Relaxed structures from a DFT study of NbCl5 adsorbed on Si(111), with one H on each top Si atom

They can include metastable forms and reference structures, such as a clean host or a free molecule. Learned potentials proposed many of the starting structures, and made any amorphous part.

A slab (Cl5H18NbSi54), relaxed in r2SCAN+rVV10 with the first 27 atoms held:
78
Lattice="11.531 0 0 -5.7655 9.9862 0 0 0 31" pbc="T T F"
H 1.922 1.11 5
H 5.766 1.11 5
H 9.609 1.11 5
H 0 4.438 5
H 3.844 4.438 5
H 7.687 4.438 5
H -1.922 7.767 5
H 1.922 7.767 5
H 5.766 7.767 5
Si 1.922 1.11 6.496
Si 5.766 1.11 6.496
Si 9.609 1.11 6.496
Si 0 4.438 6.496
Si 3.844 4.438 6.496
Si 7.687 4.438 6.496
Si -1.922 7.767 6.496
Si 1.922 7.767 6.496
Si 5.766 7.767 6.496
Si 0 0 7.28
Si 3.844 0 7.28
Si 7.687 0 7.28
Si -1.922 3.329 7.28
Si 1.922 3.329 7.28
Si 5.766 3.329 7.28
Si -3.844 6.657 7.28
Si 0 6.657 7.28
Si 3.844 6.657 7.28
Si 7.684 0.005 9.629
Si -1.922 3.328 9.634
Si 1.925 3.328 9.623
Si 5.769 3.328 9.635
Si -3.842 6.654 9.636
Si -0.008 6.66 9.627
Si 3.852 6.657 9.625
Si -5.761 9.982 9.625
Si -1.924 9.985 9.629
Si 0.005 2.216 10.401
Si 3.845 2.217 10.414
Si 7.69 2.221 10.437
Si -1.923 5.544 10.435
Si 5.77 5.544 10.434
Si 1.922 5.554 10.383
Si -3.842 8.872 10.424
Si -0.001 8.878 10.416
Si 3.842 8.877 10.398
Si 0.013 2.212 12.744
Si 1.922 5.561 12.717
Si 3.839 8.876 12.739
Si 3.843 2.218 12.763
Si 7.693 2.204 12.803
Si -1.905 5.548 12.801
Si 5.754 5.551 12.799
Si -3.843 8.87 12.779
Si -0.001 8.879 12.766
Si 1.926 1.106 13.529
Si 5.756 1.106 13.546
Si 9.637 1.097 13.523
Si 0.035 4.426 13.505
Si 3.813 4.439 13.509
Si 7.69 4.435 13.531
Si -1.915 7.772 13.55
Si 1.924 7.767 13.514
Si 5.75 7.78 13.531
H 1.917 1.12 15.024
H 5.731 1.094 15.04
H 9.695 1.06 15.012
H 0.127 4.41 14.991
H 3.722 4.457 14.995
H 1.936 7.748 15.009
H -1.894 7.787 15.043
H 5.695 7.819 15.02
H 7.692 4.431 15.056
Cl 7.98 2.18 16.985
Cl 7.404 6.672 16.99
Cl 5.431 4.119 17.073
Cl -1.578 4.73 17.071
Nb 7.692 4.425 17.474
Cl 7.694 4.418 19.718

A slab (Cl5H18NbSi54), relaxed in r2SCAN+rVV10 with the first 27 atoms held:
78
Lattice="11.531 0 0 -5.7655 9.9862 0 0 0 31" pbc="T T F"
H 1.922 1.11 5
H 5.766 1.11 5
H 9.609 1.11 5
H 0 4.438 5
H 3.844 4.438 5
H 7.687 4.438 5
H -1.922 7.767 5
H 1.922 7.767 5
H 5.766 7.767 5
Si 1.922 1.11 6.496
Si 5.766 1.11 6.496
Si 9.609 1.11 6.496
Si 0 4.438 6.496
Si 3.844 4.438 6.496
Si 7.687 4.438 6.496
Si -1.922 7.767 6.496
Si 1.922 7.767 6.496
Si 5.766 7.767 6.496
Si 0 0 7.28
Si 3.844 0 7.28
Si 7.687 0 7.28
Si -1.922 3.329 7.28
Si 1.922 3.329 7.28
Si 5.766 3.329 7.28
Si -3.844 6.657 7.28
Si 0 6.657 7.28
Si 3.844 6.657 7.28
Si -1.921 3.328 9.623
Si 1.923 3.333 9.627
Si 5.76 3.334 9.626
Si -3.845 6.659 9.634
Si 0.004 6.656 9.627
Si 3.846 6.658 9.636
Si -5.764 9.984 9.634
Si -1.926 9.983 9.63
Si 1.924 9.978 9.626
Si 0.002 2.221 10.407
Si 3.842 2.217 10.408
Si 7.682 2.215 10.381
Si -1.918 5.547 10.407
Si 1.926 5.549 10.426
Si 5.767 5.551 10.435
Si -3.846 8.874 10.437
Si -0.002 8.875 10.408
Si 3.848 8.875 10.434
Si 7.675 2.211 12.714
Si 0.001 2.226 12.753
Si 3.842 2.215 12.755
Si -1.914 5.543 12.752
Si 5.771 5.533 12.799
Si 1.928 5.551 12.782
Si -3.832 8.882 12.803
Si -0.003 8.876 12.754
Si 3.834 8.887 12.799
Si 1.918 1.126 13.536
Si 5.766 1.108 13.515
Si 9.597 1.14 13.504
Si 0.004 4.438 13.529
Si 3.843 4.422 13.542
Si 7.71 4.41 13.504
Si -1.907 7.752 13.535
Si 1.908 7.772 13.541
Si 5.766 7.766 13.53
H 5.785 1.118 15.01
H 1.915 1.171 15.028
H 9.55 1.222 14.989
H 7.759 4.328 14.989
H -0.011 4.43 15.024
H 3.843 4.375 15.034
H -1.868 7.726 15.027
H 1.866 7.797 15.032
H 5.767 7.767 15.055
Cl 3.786 6.639 16.96
Cl -3.816 8.876 16.98
Cl 6.877 5.77 17.088
Cl 4.619 9.741 17.093
Nb 5.749 7.756 17.474
Cl 5.745 7.751 19.718

A slab (Cl5H18NbSi54), relaxed in r2SCAN+rVV10 with the first 27 atoms held:
78
Lattice="11.531 0 0 -5.7655 9.9862 0 0 0 31" pbc="T T F"
H 1.922 1.11 5
H 5.766 1.11 5
H 9.609 1.11 5
H 0 4.438 5
H 3.844 4.438 5
H 7.687 4.438 5
H -1.922 7.767 5
H 1.922 7.767 5
H 5.766 7.767 5
Si 1.922 1.11 6.496
Si 5.766 1.11 6.496
Si 9.609 1.11 6.496
Si 0 4.438 6.496
Si 3.844 4.438 6.496
Si 7.687 4.438 6.496
Si -1.922 7.767 6.496
Si 1.922 7.767 6.496
Si 5.766 7.767 6.496
Si 0 0 7.28
Si 3.844 0 7.28
Si 7.687 0 7.28
Si -1.922 3.329 7.28
Si 1.922 3.329 7.28
Si 5.766 3.329 7.28
Si -3.844 6.657 7.28
Si 0 6.657 7.28
Si 3.844 6.657 7.28
Si 3.854 0.002 9.629
Si 1.929 3.333 9.629
Si 5.769 3.329 9.629
Si 9.608 3.325 9.624
Si 0.002 6.657 9.634
Si 3.842 6.657 9.635
Si 7.685 6.657 9.624
Si 1.922 9.983 9.635
Si 5.761 9.983 9.624
Si 0.006 2.218 10.392
Si 3.849 2.22 10.419
Si 7.688 2.216 10.421
Si -1.925 5.545 10.4
Si 1.922 5.55 10.436
Si 5.766 5.547 10.419
Si -3.839 8.881 10.388
Si 0.004 8.872 10.438
Si 3.842 8.874 10.431
Si 0.011 2.217 12.73
Si -1.932 5.542 12.742
Si -3.837 8.887 12.724
Si 3.851 2.22 12.772
Si 7.69 2.215 12.774
Si 1.92 5.532 12.802
Si 5.768 5.549 12.771
Si -0.009 8.875 12.805
Si 3.859 8.882 12.794
Si 1.925 1.109 13.515
Si 9.63 1.127 13.521
Si -0.024 4.423 13.514
Si 7.688 4.435 13.529
Si -1.947 7.753 13.512
Si 1.929 7.763 13.532
Si 5.798 7.772 13.515
Si 5.769 1.113 13.553
Si 3.856 4.434 13.55
H 1.906 1.095 15.01
H 5.763 1.128 15.047
H 9.688 1.175 15.009
H -0.09 4.373 15.001
H 3.871 4.422 15.044
H 7.702 4.446 15.024
H -2.031 7.727 14.999
H 5.877 7.801 15.001
H 1.942 7.757 15.056
Cl 1.468 5.498 16.996
Cl -0.246 8.236 17.049
Cl 4.181 7.185 17.064
Cl 2.476 9.921 17.054
Nb 1.965 7.705 17.489
Cl 1.951 7.671 19.733

A slab (Cl5H18NbSi54), relaxed in r2SCAN+rVV10 with the first 27 atoms held:
78
Lattice="11.531 0 0 -5.7655 9.9862 0 0 0 31" pbc="T T F"
H 1.922 1.11 5
H 5.766 1.11 5
H 9.609 1.11 5
H 0 4.438 5
H 3.844 4.438 5
H 7.687 4.438 5
H -1.922 7.767 5
H 1.922 7.767 5
H 5.766 7.767 5
Si 1.922 1.11 6.496
Si 5.766 1.11 6.496
Si 9.609 1.11 6.496
Si 0 4.438 6.496
Si 3.844 4.438 6.496
Si 7.687 4.438 6.496
Si -1.922 7.767 6.496
Si 1.922 7.767 6.496
Si 5.766 7.767 6.496
Si 0 0 7.28
Si 3.844 0 7.28
Si 7.687 0 7.28
Si -1.922 3.329 7.28
Si 1.922 3.329 7.28
Si 5.766 3.329 7.28
Si -3.844 6.657 7.28
Si 0 6.657 7.28
Si 3.844 6.657 7.28
Si 0.002 -0.001 9.629
Si 7.686 -0.001 9.629
Si -1.921 3.329 9.625
Si 1.923 3.328 9.628
Si 5.765 3.328 9.629
Si -3.844 6.658 9.63
Si 0.001 6.658 9.63
Si 3.844 6.657 9.629
Si -1.921 9.985 9.632
Si -0.001 2.22 10.411
Si 3.844 2.218 10.418
Si 7.69 2.22 10.411
Si -1.921 5.547 10.412
Si 1.923 5.546 10.415
Si 5.766 5.546 10.415
Si -3.843 8.876 10.424
Si 0.001 8.876 10.424
Si 3.845 8.877 10.412
Si -0.002 2.221 12.76
Si 3.844 2.219 12.771
Si 7.692 2.221 12.76
Si -1.92 5.544 12.761
Si 1.924 5.544 12.766
Si 5.766 5.544 12.766
Si -3.845 8.877 12.779
Si 0.004 8.877 12.779
Si 3.845 8.877 12.761
Si 1.917 1.115 13.527
Si 5.773 1.116 13.526
Si 9.611 1.109 13.526
Si 0.001 4.438 13.529
Si 3.845 4.436 13.534
Si 7.69 4.438 13.529
Si -1.92 7.76 13.525
Si 1.93 7.762 13.528
Si 5.761 7.762 13.528
H 1.896 1.137 15.02
H 5.794 1.14 15.019
H 9.611 1.107 15.022
H -0.001 4.437 15.024
H 3.845 4.439 15.029
H 7.693 4.436 15.024
H -1.918 7.727 15.019
H 1.953 7.752 15.023
H 5.738 7.752 15.023
Cl -3.909 8.977 17.098
Cl 0.087 9 17.092
Cl 3.84 1.551 17.214
Nb -1.912 9.388 18.11
Cl -1.897 7.213 18.93
Cl 3.85 0.242 20.215
